Computed values

When the Ir/Ti/Ir sandwich with fcc (111) leads and a 2-plane hcp Ti(0001) spacer (bottom-up layer order, 16:13:16 surface meshes in the common cell, largest strain 1.8%, in-plane misorientation of close-packed rows 14° between layers 1 and 2 and 14° between layers 2 and 3, crystal axes of the two leads aligned) is calculated with r²SCAN (remark: an idealized interface; a layer is distorted or partly rebuilt; a lower structure may exist), the interfacial separation between Ti and the underlying Ir is 2.15 angstrom and the shortest Ir–Ti distance across the interface between the lower Ir and the Ti layer is 2.38 angstrom. When the migration of one CH$_3$CH(CH$_2$)CH$_3$ group from surface-bound Al(CH$_3$CH(CH$_2$)CH$_3$)3F to surface-bound TaF$_4$ to produce Al(CH$_3$CH(CH$_2$)CH$_3$)2F* and Ta(CH$_3$CH(CH$_2$)CH$_3$)F$_4$* on the Al-terminated Al$_3$Ta(110) slab is calculated with harmonic transition-state theory on rev-vdW-DF2 (remark: this method missed its lab check on barriers; the barrier may be too low, as DFT didn't follow the whole path), the log10 of the forward rate constant in s⁻¹ at 200 °C, per site at unit coverages is -2.5, the log10 of the forward rate constant in s⁻¹ at 300 °C, per site at unit coverages is 0.1, the log10 of the forward rate constant in s⁻¹ at 400 °C, per site at unit coverages is 1.9 and the 300 °C reverse rate constant per site at unit coverages, log10(k/s⁻¹) is -0.4. We ran HSE on the molybdenum interstitial (Mo$_{\mathrm{i}}$) in α-Al$_2$O$_3$ (most stable configuration of each charge state) (remark: the supercell may bias an open shell's anisotropy; not checked against measurements) and found that its lowest diagonal component of the elastic dipole tensor in its principal axes, for charge state +2 and a Fermi level at the valence band edge (positive if it swells the crystal) is 23.6 eV, its middle principal elastic dipole moment at charge +2, Fermi level at VBM (sign convention: positive expands the crystal) is 23.6 eV and its elastic dipole tensor, max. principal value (q = +2, E$_F$ at VBM, > 0 for expansion) is 44.8 eV. When gaseous InHBr2 (name: dibromohydridoindium) is calculated with PBE0-D3(BJ)//ωB97X-D3(BJ) (remark: not checked against measurements), the IP_vert is 10.18 eV, the IP_ad is 9.70 eV, the vertical electron affinity (VEA) is 0.55 eV, the AEA is 1.79 eV and the VDE of the anion is 2.72 eV.